HfSiO4 in the amorphous state, reaction Hf-O + H2 → Hf-H + H-O of one molecule with one Hf-O bond, at one 2.1 Å bond picked for a low transition state, with the attacked Hf bonded to 5 O, and the leaving O to 3 Hf at angles of 97° and 108° to the bond by r²SCAN on r²SCAN+rVV10 geometries (remark: barely checked against measurements; a learned potential made the glass; probably about 0.2 eV too low, to judge by coupled cluster on molecules; the search is unsure in glasses with a metal; the attacked bond doesn't fully break) -> transition-state energy (relative to the free gas and the empty glass) 1.06 eV, activation barrier (from the molecule's lowest state beside the bond) 1.01 eV
gas-phase WO2(NH2) fragmentation yielding WO2 and NH2 by r²SCAN-D4//ωB97X-D3(BJ) (remark: not checked against measurements) -> bond dissociation energy at 0 K 4.62 eV
gas-phase reaction GeH3(OiPr) → GeH3 + OiPr by a collision-limit estimate on r²SCAN-D4//PBE0-D3(BJ) (remark: not checked against measurements) -> log10 of an upper bound on the high-pressure rate constant in s⁻¹ (200 °C) -19.2, log10 of an upper bound on the high-pressure rate constant in s⁻¹ (300 °C) -12.7, log10 of an upper bound on the high-pressure rate constant in s⁻¹ (400 °C) -8.1
H interstitial defect in a low-density amorphous InGaZnO4 network (5.24 g cm⁻³), 168-atom sample no. 7 by HSE06 (relaxed in HSE06) + transition-state theory with r²SCAN prefactors (remark: a learned potential made the glass; the activation energy is too high, to judge by measurements) -> log10 of the defect's diffusivity in cm²/s (charge +1, at 100 °C) -17.1, log10 of the defect's diffusivity in cm²/s (charge +1, at 200 °C) -13.8, log10 of the defect's diffusivity in cm²/s (charge +1, at 300 °C) -11.8, log10 of the defect's diffusivity in cm²/s (charge +1, at 400 °C) -10.3
the reaction HCHO* → CH2* + O* on Rh(111) by r²SCAN+rVV10//rev-vdW-DF2 (remark: not checked against measurements; the slab's lower magnetic state isn't used) -> reaction energy (each species adsorbed separately) -0.43 eV
gaseous SbOBr3, name: tribromooxoantimony by ωB97X-D3(BJ) -> zero-point energy 0.147 eV, lowest harmonic wavenumber 77 cm-1, highest harmonic wavenumber 895 cm-1
gaseous TaF4(NCO), name: tetrafluoro(isocyanato)tantalum by ωB97M-V//ωB97X-D3(BJ) -> N 2p share of the orbital emptied by vertical ionization 55 %, O 2p share of the orbital emptied by vertical ionization 32 %, F 2p share of the orbital emptied by vertical ionization 8 %, root-mean-square radius of the orbital emptied by vertical ionization 1.7 Å
H2S adsorbed on Ru(0001)-(2×2)-O with 0.25 ML O in hcp hollows, coverage 0.99 per nm², intact by r²SCAN+rVV10 -> shortest bond from adsorbate S to surface Ru 2.39 Å, largest change in S-H bond length on adsorption 0.014 Å
TaN in P-6m2, cleavage along the (0001) plane, WC-type structure, with a stepped cut in a cell of 2.94 × 5.09 Å by RPBE on rescaled r²SCAN geometries (remark: not checked against measurements; may be of another magnetic state) -> relaxed work of separation (both faces together, for the lowest structure found in r2SCAN) 5.66 J/m²
aqueous oxidation of the Ge-H bond of GeH(GeH3)2-H (a cluster model of germanium) by H2O2 with HCl, 3 further explicit waters, etchant at 1 mol/L, its parts already together, one-step oxidation by B3LYP-D4/C-PCM (remark: this method missed its lab check; B3LYP-D4 and ωB97M-V disagree, so the saddle may be misplaced; ωB97M-V's barriers for Ge and SiGe are far above those from measured etch rates) -> Gibbs energy rise at 25 °C (between the two points that set ωB97M-V's barrier) 96.0 kJ/mol
amorphous Al2SiO5, reaction Al-O + HF → Al-F + H-O of one molecule with one Al-O bond, mean over 3 typical bonds by PBE0-D3(BJ) on r²SCAN+rVV10 geometries (remark: the same calculation in r2SCAN+rVV10 missed its lab check on reaction energies; a learned potential made the glass; the search is unsure in glasses with a metal; many such bonds gave no path; at some sites the attacked bond doesn't fully break) -> reaction energy (from the free gas and the empty glass, negative if favourable) -0.03 eV
the Σ33 (441)[1-10] symmetric tilt grain boundary in bcc Ta by RPBE (remark: not checked against measurements; may depend on the cell's size) -> work of separation 3.62 J/m²
an extra Ga atom in organosilicate glass (SiCOH) with two methyl groups to three Si, mean over cells' lowest sites by PBEsol on r²SCAN geometries (remark: not checked against measurements; the glass is a bond-switching model; inside a band) -> transition level above valence band (+2/+1) -0.52 eV
single Cu-for-Mo substitution in the uppermost atomic plane of Mo(110) by rev-vdW-DF2 (remark: this method missed its lab check on pure metals) -> substitution energy (Cu taken from solid Cu, Mo returned to solid Mo) 0.13 eV, segregation energy (from the like site 4.4 Å deep, negative if this site is favored) -0.95 eV
reaction cyclo[CH2CH2CH2CH2CH2]* → cyclo[CH2CH2CH2CH2CH]* + H* on Si-terminated Mo3Si(110) by optB88-vdW//rev-vdW-DF2 (remark: not checked against measurements) -> reaction energy (each species adsorbed separately) 0.22 eV
isolated neutral Be–Cl atom pair, lowest electronic state found, head-on collision, by centre-of-mass energy by scalar-relativistic r²SCAN (remark: not checked against measurements) -> distance of closest approach (at 1 eV) 1.304 Å, distance of closest approach (at 3 eV) 1.251 Å, distance of closest approach (at 10 eV) 1.126 Å, distance of closest approach (at 30 eV) 0.940 Å, distance of closest approach (at 100 eV) 0.658 Å, distance of closest approach (at 300 eV) 0.441 Å
gas-phase VO2Br fragmenting into VOBr and atomic oxygen by ωB97M-V//ωB97X-D3(BJ) (remark: not checked against measurements; unsure, as CCSD(T) disagrees) -> bond dissociation energy at 0 K 4.91 eV
adsorbed XeF2 on amorphous Al2O3 at an OH coverage of 7.2 groups per nm², coverage 0.90 per nm², reacted: split into Xe (unbound) and 2 × F (on Al), 2 Xe-F bonds opened by HSE06-D3//r²SCAN+rVV10 (remark: not checked against measurements; one small patch, and a learned potential made the glass; the surface is metastable, as it has a lower form; other products may be lower) -> reactive adsorption energy from the gas (negative if exothermic) -1.93 eV
amorphous Si3N4 with surface densities of 4.3 NH2 and 4.3 NH per nm², full inhibitor layer of benzotriazole (bound by benzotriazole + NH2* → C6H4N3* + NH3), 1.16 nm² cell, 3.4 molecules per nm² by ωB97M-V//r²SCAN+rVV10 (remark: r2SCAN+rVV10 missed its lab check on layers' densities and losses; one patch of a glass that a learned potential made; the slab has a lower form) -> mean reaction energy per molecule -0.32 eV, reaction energy of putting back the most weakly held molecule -0.09 eV
HfO2 (amorphous) on MoS2 (monolayer), interstitial H (charge +1; 0.2 Å into the amorphous HfO2 from the interface; nearest its centre are H at 0.0 Å, O at 1.0 Å and S at 2.0 Å) in a stack by PBEsol on HSE06+D3(BJ) geometries (remark: atoms' shifts narrowly missed their lab check; one small model of the interface) -> initial-state O 1s binding-energy shift caused by the defect (one atom 3.7 Å from the defect's centre) 0.18 eV, initial-state Hf 4f binding-energy shift caused by the defect (one atom 3.7 Å from the defect's centre) 0.17 eV, initial-state S 2p binding-energy shift caused by the defect (one atom 3.7 Å from the defect's centre) 0.13 eV
organosilica glass (SiCOH) with Si:CH3 = 3:1 (model composition Si30C10O55H30), one NH3 molecule, at one cell's lowest site, centred 2.63 Å from the nearest atom of the undisturbed glass, closest contact H to O 2.51 Å by PBE0-D3(BJ) on r²SCAN+rVV10 geometries (remark: not checked against measurements; the glass is a bond-switching model) -> solution energy (from the free gas, negative if bound) -0.42 eV
ferroelectric orthorhombic HfO2, Fe diffusing interstitially, path: the lowest for long-range travel along one line, charge 0 by HSE06 (remark: not checked against measurements) -> migration barrier 1.58 eV, migration volume (positive if pressure raises the barrier) 2.4 Å³
Ge(100)-(2×1), with one OH and one H on each dimer, and every OH on the same side of the row, band of the Ge-O stretch of O bonded to Ge and Hf (mixed with the Hf-O stretch of O bonded to Ge and Hf; one mode per cell) at the reacting site after the step O-H* + Hf(NEtMe)4 → O-Hf(NEtMe)3* + HNEtMe, 1.3 nm² cell by PBEsol (remark: not checked against measurements; the product may have lower forms; rough, from few k-points) -> infrared intensity (per cell, summed over both in-plane directions) 260 km/mol
freestanding (100)-oriented nonpolar Pbcn ZrO2 thin film with a thickness of 6 cation layers, indexed on a 5.0 × 5.6 × 5.2 Å cell, at -1.5% biaxial strain, bare by r²SCAN+rVV10 (remark: this method missed its lab check; the Pbcn crystal isn't quite a minimum; the film left that phase as it relaxed, and what it became depends on the search) -> change from the bulk in the spacing between cation layers 1 and 2 (counted from the surface, mean of both faces) -12.0 %, change from the bulk in the spacing between cation layers 2 and 3 (counted from the surface, mean of both faces) 10.3 %, change from the bulk in the spacing between cation layers 3 and 4 (counted from the surface, mean of both faces) -10.2 %
Si–O bond cleavage in Si(OSiH3)2(OH)-OSiH3 (a cluster model of SiO2) by HCl in aqueous solution, 3 further explicit waters, etchant at 1 mol/L, its parts already together, direct path with no adduct by B3LYP-D4/C-PCM (remark: this method missed its lab check) -> Gibbs energy rise at 25 °C (between the two points that set ωB97M-V's barrier) 99.0 kJ/mol
relaxed-Si0.25Ge0.75(001)/SiO2 heterostructure, Si atom (bonded to 2 O at 1.62 to 1.64 Å and 2 Si at 2.34 to 2.37 Å; 0.2 Å into the amorphous SiO2 from the interface) in a stack by PBEsol ΔSCF on HSE06 geometries (remark: atoms' shifts narrowly missed their lab check; one small model of the interface; the alloy is an ordered stand-in; the frozen core made Si's shifts 12% too large in test molecules; includes this model's interface dipole) -> core-level Si 2p binding-energy shift (relative to the mean line inside the Si0.25Ge0.75) 1.32 eV, initial-state part of the Si 2p shift (relative to the mean line inside the Si0.25Ge0.75) 0.45 eV, final-state (screening) part of the Si 2p shift (relative to the mean line inside the Si0.25Ge0.75) 0.87 eV
amorphous In-Ga-Zn oxide (In:Ga:Zn = 4:2:3), O atom (bonded to 2 In, 1 Ga and 1 Zn; 3.17 Å from the defect) at an O vacancy (charge 0; the missing O was bonded to 1 In, 1 Ga and 2 Zn; nearest metals Ga at 1.7 Å, Zn at 1.9 Å, Zn at 2.0 Å, In at 2.9 Å and Ga at 3.2 Å) by HSE06 on r²SCAN geometries (remark: such values missed their lab check; a learned potential made the glass) -> quadrupole coupling C_Q of ¹⁷O -4.33 MHz
gas-phase dissociation RhCp(py) → Rh(py) + Cp, py: pyridine by r²SCAN-D4//ωB97X-D3(BJ) (remark: not checked against measurements) -> bond dissociation energy at 0 K 3.84 eV
Au, substitutional Ag impurity by PBEsol (remark: this method missed its lab check) -> relaxation volume -0.5 Å³, slope of the formation energy with tensile biaxial strain in the (111) plane 3 meV/%, slope of the formation energy with tensile strain under uniaxial stress along [100] 0 meV/%
a-Ga-Zn-O (Ga:Zn = 1:5) containing an H_i defect, 150-atom sample no. 6, Fermi level at the conduction band minimum, against ½H2 by HSE06 (relaxed in HSE06) (remark: a learned potential made the glass; not checked against measurements; corrected for the glass's own relaxation) -> formation energy at the most stable site (charge +1) -0.95 eV
bare TiN(100), MoCl5 adsorbed on a full inhibitor layer of butanal (bound by butanal → C4H7O* + ½ H2; 5.6 per nm²), less one molecule per cell,, 1.78 nm² cell, gas at 10 Pa by transition-state theory on optB88-vdW//r²SCAN+rVV10 (remark: not checked against measurements; its electronic state is in doubt; the adsorbed precursor is ionized, so this holds only at about one per cell; with estimated vibrations) -> log10 of the equilibrium fractional coverage by the intact molecule, ignoring reactions (400 °C) -1.3
reaction IrI(CO)(g) + e⁻ → Ir(CO)(g) + I⁻(g) by CCSD(T)//ωB97X-D3(BJ) (remark: not checked against measurements; a ground state's spin is unsure) -> thermochemical threshold energy at 0 K -0.76 eV